Formula  Space group  Case  Theory  Remark  Result
ScZrP2  I41/amd  interstitial H  DFT (r2SCAN)  -  binding energy for single-H insertion -1.12 eV; relaxation volume of one H interstitial 3.4 Å³; M_tot(host cell + one H atom) − M_tot(host cell) 0.00 μB
Ta₅AlC₆  C2/m, no. 12  interstitial hydrogen atom  DFT (r2SCAN)  -  binding energy for single-H insertion -1.69 eV; relaxation volume of one H interstitial 3.1 Å³; M_tot(host cell + one H atom) − M_tot(host cell) 0.00 μB
Ni₂Cu₂Be₃Si  Pn3̄m, no. 224  interstitial hydrogen atom  DFT (r2SCAN)  -  binding energy for single-H insertion -0.81 eV; relaxation volume of one H interstitial 3.3 Å³; M_tot(host cell + one H atom) − M_tot(host cell) 0.00 μB
TaMo₇Ge₄Si₁₂  P4/mmm, no. 123  interstitial hydrogen atom  DFT (r2SCAN)  -  binding energy for single-H insertion -0.68 eV; relaxation volume of one H interstitial 3.1 Å³; M_tot(host cell + one H atom) − M_tot(host cell) 0.00 μB
BaPd  Pm3̄m, no. 221  interstitial hydrogen atom  DFT (r2SCAN)  in a cell of 8 atoms  binding energy for single-H insertion 0.52 eV; relaxation volume of one H interstitial 3.3 Å³
LaCo₈NiSi₄  I4/mcm, no. 140  interstitial hydrogen atom  DFT (r2SCAN)  -  binding energy for single-H insertion 0.21 eV; relaxation volume of one H interstitial 2.6 Å³; M_tot(host cell + one H atom) − M_tot(host cell) 0.46 μB; drop in the cell's total magnetization with one H atom added -0.46 μB
NiB  Cmcm, no. 63  interstitial hydrogen atom  revTPSS  in a cell of 16 atoms  binding energy for single-H insertion -1.70 eV; relaxation volume of one H interstitial 3.3 Å³
LiY₆Mg₂₂  R3m, no. 160  interstitial hydrogen atom  DFT (r2SCAN)  -  binding energy for single-H insertion 0.86 eV; relaxation volume of one H interstitial 0.2 Å³; M_tot(host cell + one H atom) − M_tot(host cell) 0.00 μB
ZrCu₄Si₂  P4₂/mnm, no. 136  interstitial hydrogen atom  DFT (r2SCAN)  -  binding energy for single-H insertion -0.53 eV; relaxation volume of one H interstitial 2.1 Å³; M_tot(host cell + one H atom) − M_tot(host cell) 0.00 μB
ordered PdIn₀.₅Al₀.₅  P6₃/mmc, no. 194  interstitial hydrogen atom  DFT (r2SCAN)  -  binding energy for single-H insertion -0.28 eV; relaxation volume of one H interstitial 4.0 Å³; M_tot(host cell + one H atom) − M_tot(host cell) 0.00 μB
CaCuSb  P6₃/mmc, no. 194  interstitial hydrogen atom  DFT (r2SCAN)  -  binding energy for single-H insertion -0.27 eV; relaxation volume of one H interstitial 8.3 Å³; M_tot(host cell + one H atom) − M_tot(host cell) 0.00 μB
Ni₂GaSi₃  C222₁, no. 20  interstitial hydrogen atom  DFT (r2SCAN)  in a cell of 12 atoms  binding energy for single-H insertion -0.67 eV; relaxation volume of one H interstitial 5.2 Å³
RhIn₂Ga  P4₂/mnm, no. 136  interstitial hydrogen atom  r²SCAN+rVV10  -  binding energy for single-H insertion -0.38 eV; relaxation volume of one H interstitial 2.8 Å³; M_tot(host cell + one H atom) − M_tot(host cell) 0.00 μB
LiZrPd  P4/nmm, no. 129  interstitial hydrogen atom  BEEF-vdW  -  binding energy for single-H insertion 0.58 eV; relaxation volume of one H interstitial 3.0 Å³; M_tot(host cell + one H atom) − M_tot(host cell) 0.00 μB
Sc₆Nb₂C₇  P4₃32, no. 212  interstitial hydrogen atom  DFT (r2SCAN)  -  binding energy for single-H insertion 1.31 eV; relaxation volume of one H interstitial -4.0 Å³; M_tot(host cell + one H atom) − M_tot(host cell) 0.00 μB
Ta₈WN₉  R3m, no. 160  interstitial hydrogen atom  DFT (r2SCAN)  -  binding energy for single-H insertion -1.54 eV; relaxation volume of one H interstitial 2.8 Å³; M_tot(host cell + one H atom) − M_tot(host cell) 0.00 μB
TiVMoN₃  P6̄2c, no. 190  interstitial hydrogen atom  DFT (r2SCAN)  -  binding energy for single-H insertion -1.05 eV; relaxation volume of one H interstitial 2.4 Å³; M_tot(host cell + one H atom) − M_tot(host cell) 0.00 μB
ordered HfGe₀.₅Si₁.₅  Pmmn, no. 59  interstitial hydrogen atom  DFT (r2SCAN)  -  binding energy for single-H insertion -1.16 eV; relaxation volume of one H interstitial 3.6 Å³; M_tot(host cell + one H atom) − M_tot(host cell) 0.00 μB
Pt₃Cu₄Be₁₆Ge  P4̄3m, no. 215  interstitial hydrogen atom  DFT (r2SCAN)  -  binding energy for single-H insertion -1.35 eV; relaxation volume of one H interstitial 4.5 Å³; M_tot(host cell + one H atom) − M_tot(host cell) 0.00 μB
Sc₄ZrN₄  R3̄m, no. 166  interstitial hydrogen atom  DFT (r2SCAN)  -  binding energy for single-H insertion 0.70 eV; relaxation volume of one H interstitial 0.9 Å³; M_tot(host cell + one H atom) − M_tot(host cell) 0.00 μB
Re3B  Cmcm  interstitial H  DFT (r2SCAN)  -  binding energy for single-H insertion -0.31 eV; relaxation volume of one H interstitial 2.6 Å³; M_tot(host cell + one H atom) − M_tot(host cell) 0.00 μB
zinc-blende CdTe  -  interstitial hydrogen atom  r²SCAN+rVV10  -  binding energy for single-H insertion -1.96 eV; relaxation volume of one H interstitial 0.1 Å³; M_tot(host cell + one H atom) − M_tot(host cell) 0.99 μB
Lu6Nb3C8  P1  interstitial H  DFT (r2SCAN)  -  binding energy for single-H insertion 1.16 eV; relaxation volume of one H interstitial -1.0 Å³; M_tot(host cell + one H atom) − M_tot(host cell) -0.85 μB
Li3MgMnAl3O8  R-3m  interstitial H  r²SCAN+U  -  binding energy for single-H insertion -2.79 eV; relaxation volume of one H interstitial 4.5 Å³; M_tot(host cell + one H atom) − M_tot(host cell) 1 μB